Computed values

r²SCAN gives Ge$_2$Tc$_4$Th(110) (space group Pnnm, no. 58) a ΔE$_{ads}$ of undissociated N$_2$ at the r²SCAN level of -0.69 eV.